Calculated properties

Ca4RhPd3 (P4/mmm), neutral Rh vacancy, 32-atom cell by r²SCAN -> mean radial displacement of the defect's first coordination shell (positive outward) 0.045 Å, max. displacement of host atoms 0.045 Å
CN<sub>2</sub>Ta<sub>2</sub>W (P1), neutral W vacancy defect, simulation box of 36 atoms by r²SCAN -> mean radial displacement of the defect's first coordination shell (positive outward) 0.071 Å, max. displacement of host atoms 0.092 Å
C<sub>5</sub>TaTi<sub>3</sub>W (R3m), neutral Ti vacancy defect (site 2 of 3), simulation box of 40 atoms by r²SCAN (remark: doubtful: the cell's symmetry or starting geometry may have kept it from a lower structure) -> mean radial displacement of the defect's first coordination shell (positive outward) 0.066 Å, max. displacement of host atoms 0.070 Å
CN<sub>2</sub>NbTi<sub>2</sub> (I4/mmm), neutral C vacancy defect, simulation box of 30 atoms by r²SCAN -> mean radial displacement of the defect's first coordination shell (positive outward) 0.077 Å, max. displacement of host atoms 0.125 Å
filled skutterudite CaFe<sub>4</sub>Sb<sub>12</sub>, neutral Sb vacancy defect, simulation box of 34 atoms by r²SCAN -> mean radial displacement of the defect's first coordination shell (positive outward) 0.050 Å, max. displacement of host atoms 0.168 Å
Mo5RuPtAl (Pmm2), neutral Pt-on-Mo antisite (site 3 of 3), 32-atom cell by r²SCAN -> mean radial displacement of the defect's first coordination shell (positive outward) 0.014 Å, max. displacement of host atoms 0.123 Å
C15 Co<sub>2</sub>Sc, neutral Co vacancy defect, simulation box of 24 atoms by r²SCAN -> mean radial displacement of the defect's first coordination shell (positive outward) -0.025 Å, max. displacement of host atoms 0.029 Å
In3GaPAs3 (P1), neutral As vacancy (next to 4 In), 32-atom cell by r²SCAN -> mean radial displacement of the defect's first coordination shell (positive outward) -0.265 Å, max. displacement of host atoms 0.587 Å
Zn3Al2Te6 (R3), neutral Te vacancy (site 3 of 4), 33-atom cell by r²SCAN -> mean radial displacement of the defect's first coordination shell (positive outward) -0.573 Å, max. displacement of host atoms 0.600 Å
Al<sub>3</sub>CeNi<sub>2</sub> (P6/mmm), neutral Ce vacancy defect, simulation box of 36 atoms by r²SCAN -> mean radial displacement of the defect's first coordination shell (positive outward) -0.001 Å, max. displacement of host atoms 0.092 Å
C<sub>3</sub>N<sub>5</sub>Zr<sub>8</sub> (Cm), neutral Zr vacancy defect (site 3 of 8), simulation box of 48 atoms by r²SCAN -> mean radial displacement of the defect's first coordination shell (positive outward) 0.123 Å, max. displacement of host atoms 0.138 Å
Ga2Al2NP3 (P1), neutral Ga vacancy (next to 4 P), 32-atom cell by r²SCAN -> mean radial displacement of the defect's first coordination shell (positive outward) -0.247 Å, max. displacement of host atoms 0.368 Å
MnCo4Ga3 (Pmmm), neutral Ga vacancy (8-fold site), 32-atom cell by r²SCAN -> mean radial displacement of the defect's first coordination shell (positive outward) -0.112 Å, max. displacement of host atoms 0.160 Å
Hf<sub>3</sub>MnSn<sub>2</sub>Zr<sub>3</sub> (P31m), neutral Mn antisite on the Zr site, simulation box of 27 atoms by r²SCAN -> mean radial displacement of the defect's first coordination shell (positive outward) -0.040 Å, max. displacement of host atoms 0.138 Å
AgF<sub>6</sub>Hg (P-1), neutral F vacancy defect (site 3 of 3), simulation box of 32 atoms by GGA-PBEsol -> mean radial displacement of the defect's first coordination shell (positive outward) 0.013 Å, max. displacement of host atoms 0.407 Å
AuTlSb (Pna21), neutral Tl vacancy (site 2 of 2), 24-atom cell by r²SCAN -> mean radial displacement of the defect's first coordination shell (positive outward) -0.079 Å, max. displacement of host atoms 0.370 Å